DFT results

[DFT-r2SCAN] Cs2SrBr4 (010) (Cmce): E_surf = 0.1 J/m²